Computed values

Task: estimate the r2SCAN+rVV10 result for the band of the Si-O stretch of OH bonded to Si (mixed with the motion of the slab's own bonds; the lower in wavenumber of 2 such; one mode per cell) at the reacting site before the step Hf-O-H* + SiMe3(NMe2) → Hf-O-SiMe3* + HNMe2 (earlier: HfCl4 binds at O-H and loses Cl as HCl, then H2O replaces the grafted group's Cl with OH, releasing HCl (three times)) on SiO2(101) (α-cristobalite, 4.9 single silanols/nm²) (1.6 nm² surface cell) (remark: not checked against measurements).
Answer: IR band intensity per simulation cell (electric field along the surface normal) 58 km/mol